Crystal; Symmetry; Method; Result
LaMg2AuGa; I4mm; r2SCAN; "interband ε2 (3 eV) 8.3; interband ε2 (5 eV) 7.8"
Sc2Pd8Si; Immm; r2SCAN; "interband ε2 (0.5 eV) 66; interband ε2 (0.75 eV) 31; interband ε2 (1 eV) 24; interband ε2 (1.25 eV) 23; interband ε2 (1.5 eV) 19; interband ε2 (2 eV) 21"
Y2NiGa2; C2/m; r2SCAN; "interband ε2 (3 eV) 10; interband ε2 (5 eV) 8.1"
Ca2PtAu3Ge4; P-4m2; r2SCAN; "interband ε2 (0.5 eV) 83; interband ε2 (0.75 eV) 45; interband ε2 (1 eV) 33; interband ε2 (1.25 eV) 19; interband ε2 (1.5 eV) 14; interband ε2 (2 eV) 9.6"
La2Ni7Al12; P-6; r2SCAN; "interband ε2 (3 eV) 17; interband ε2 (5 eV) 10"
Mg3InGa7; Cmcm; r2SCAN; "interband ε2 (0.5 eV) 145; interband ε2 (0.75 eV) 115; interband ε2 (1 eV) 88; interband ε2 (1.25 eV) 62; interband ε2 (1.5 eV) 50; interband ε2 (2 eV) 32"
Hf10Sn7; P-31m; r2SCAN; "interband ε2 (0.5 eV) 66; interband ε2 (0.75 eV) 30; interband ε2 (1 eV) 26; interband ε2 (1.25 eV) 24; interband ε2 (1.5 eV) 21; interband ε2 (2 eV) 18"
Mg2Ni2Al3; C2/m; r2SCAN; "interband ε2 (0.5 eV) 60; interband ε2 (0.75 eV) 31; interband ε2 (1 eV) 21; interband ε2 (1.25 eV) 22; interband ε2 (1.5 eV) 20; interband ε2 (2 eV) 22"